Calculated properties

[r2SCAN+U] O6 Pu1 Rb1 Ru1 (space group No. 74): volume = 16.1 Å³/atom
[r2SCAN+rVV10] Na4EuSi2Se6 (space group C2): volume = 24.6 Å³/atom